triclinic LiPTeO$_5$ (space group No. 2) was studied in r2SCAN shifted to the HSE06 gap, where its refractive index at long wavelengths equals 1.84, its electronic permittivity equals 3.38, its refractive index at 589 nm equals 1.87, its birefringence at long wavelengths equals 0.147, its birefringence at 589 nm equals 0.164 and its Abbe number equals 35.
rhombohedral CaMgPBr (space group No. 166) was studied in r2SCAN+rVV10, where its nearest neighbours (Mg–P) equals 2.56 Å and its nearest neighbours (Ca–Br) equals 2.89 Å.